DFT results

Cl₁₀K₄ORe₂ (Fmmm), tungsten-on-rhenium substitution, 1 out of 4
functional: DFT-HSE06
remark: not the ground state
total spin magnetic moment of the cell: 5 μB

PtS₄Se₂Ta₂, phosphorus-on-selenium substitution in a sheet, 1 out of 10
functional: DFT-PBEsol
density of states within about 0.4 eV of the Fermi energy: 0.152 states/eV per atom

MoSSe (Pnnm)
functional: B3PW91
median optical transition energy: 5.073 eV

AgAl₉CuPt (P4mm)
functional: DFT-r2SCAN
cell parameter a: 2.814 Å
lattice constant c: 23.30 Å

Ti12Al3CdP2 (P-6)
functional: PET-OMat-S (machine-learned potential)
mean atomic volume: 16.7 Å^3/atom

KAt (potassium astatide) (Fm3̄m), neutral hydrogen interstitial defect, simulation box of 32 atoms
functional: DFT-r2SCAN
remark: doubtful
highest spin moment of any atom: 0.729 μB

AlGa₂PSb₂ (Cm), arsenic-on-antimony substitution, 1 out of 10
functional: DFT-HSE06
theoretical widest band gap in the vicinity of the Fermi level: 1.331 eV
theoretical ε(lowest unoccupied) − ε(highest occupied): 1.331 eV

Ir₄Mo₅Pt₂W (Pmm2), neutral platinum antisite on the molybdenum site (site 3 of 5), simulation box of 48 atoms
functional: DFT-PBEsol
density of states within about 0.4 eV of the Fermi energy: 0.614 states/eV per atom

(101̄0) Ge₂LaPt₂Sc surface (P3̄m1), film thickness 11.3 Å
functional: DFT-PBEsol
nearest-neighbor distance averaged over all atoms: 2.651 Å
slab thickness between the outermost nuclei: 10.15 Å
minimum nearest-neighbour distance: 2.436 Å

(110) Al₈Rh surface (I4/mmm), film thickness 11.9 Å
functional: HSEsol
electron work function: 4.70 eV

CSbTi₆ (R3̄), arsenic-on-antimony substitution, 1 out of 4
functional: DFT-PBEsol
density of states within about 0.4 eV of the Fermi energy: 0.861 states/eV per atom

Y9CuPd23Au3 (Cm)
functional: DFT-r2SCAN
density of states within about 0.4 eV of the Fermi energy: 0.410 states/eV per atom

InS₂Sb₃Te₄ (P1), sheet, 2-layer slab
functional: rVV10
mh* (harmonic average over directions): 0.247 m0

Hf4NbC2N3 (I4mm), (110) surface, 6.8 Å film
functional: DFT-r2SCAN
electron work function: 2.49 eV

CV₃ (Pnma)
functional: DFT-PBEsol
bulk modulus B0: 250 GPa

C₂Hf₄Si (Cmcm)
functional: DFT-r2SCAN
remark: doubtful: two programs disagree under PBEsol
unit-cell edge length b: 11.10 Å
lattice constant c: 11.53 Å

Ga₃La₂Rh₄Zn (P4̄m2), lithium-on-zinc substitution, 1 out of 4
functional: DFT-HSE06
remark: doubtful: it includes the strain energy of another functional's geometry
substitution energy: 0.38 eV

C14 Fe₂Hf, niobium-on-hafnium substitution, 1 out of 12
functional: DFT-PBEsol
cell parameter a: 4.849 Å
lattice constant c: 7.914 Å
average bond length at the dopant site (16 nearest neighbors): 2.859 Å
change in average atomic volume: -0.604 %

In₂MnS₆Zr₂ (C2/m), neutral missing zirconium atom, simulation box of 33 atoms
functional: DFT-r2SCAN
remark: not the ground state
average outward movement of the atoms coordinating the defect site: 0.227 Å
greatest distance moved by any host atom: 0.712 Å

Ni₄Ti₃ (R3̄), tantalum-on-titanium substitution, 1 out of 12
functional: DFT-PBEsol
substitution energy: 0.49 eV

TaMoN (P4/nmm), (101) surface, 11.4 Å film
functional: optB88-vdW
electron work function: 4.40 eV

Fe3C (P6322)
functional: DFT-HSE06
density of states within about 0.4 eV of the Fermi energy: 0.363 states/eV per atom
spin polarisation of the electronic states near the Fermi level: -63.88 %
highest spin moment of any atom: 2.776 μB

AlCa₂Sr (P4mm)
functional: AM05
remark: doubtful: it includes the strain energy of another functional's geometry
formation energy per atom: -0.07 eV/atom

SiS (silicon monosulfide) (Cmc2₁), sheet, 2-layer slab
functional: r2SCAN+D3(BJ)
E_vac − E_CBM: 4.70 eV

Rh₅RuY₆ (Cmmm)
functional: DFT-PBEsol
formation energy per atom: -0.72 eV/atom

(001) AlCsSe₂ surface (C2/c), film thickness 5.5 Å
functional: HSEsol
E_vac − E_CBM: 2.02 eV

Sr2Ni4GaGe (P21/m)
functional: DFT-r2SCAN
mean interatomic distance between gallium and its 6 nearest neighbouring atoms: 2.405 Å

(010) Se₆Sn₅ surface (C2/m), film thickness 6.1 Å
functional: DFT-r2SCAN
surface energy γ: 0.60 J/m2

CoMo₄Ta₅ (P4/mmm)
functional: DFT-r2SCAN
mean atomic volume: 16.2 Å^3/atom

AsCu₃S₄ (P4̄3m), lithium-on-arsenic substitution, 1 out of 8
functional: SCAN+rVV10
density of states within about 0.4 eV of the Fermi energy: 0.445 states/eV per atom

(110) O₅RuW surface (Amm2), film thickness 5.4 Å
functional: DFT-HSE06
E_vac − E_CBM: 6.06 eV

Co₃NiSi₄Ti₄ (Pm)
functional: DFT (LDA)
density of states within about 0.4 eV of the Fermi energy: 0.762 states/eV per atom